With r2SCAN, we obtain for the 197Au Mössbauer resonance in SrPtAuAl5 (space group Imm2) a QS(Au) of 0.38 mm/s, a zz component of the Au electric-field-gradient tensor in its principal axis system of 3.31 ×10²¹ V/m² and an asymmetry parameter η of the Au EFG tensor of 0.76.